First-principles data

We ran r²SCAN+rVV10 on niobium (110) surface, bare before adsorption, with 3.3 × 10¹⁴ H atoms/cm² adsorbed (A = 0.92 nm² per surface cell) (remark: from a provisional projection) and found that its pre-modification mean ICOHP of the Nb-Nb back bonds that survive, at surface Nb that becomes bonded to 1 added H is -2.13 eV and its post-modification mean ICOHP of surviving Nb-Nb back bonds at surface Nb bonded to 1 added H is -2.03 eV.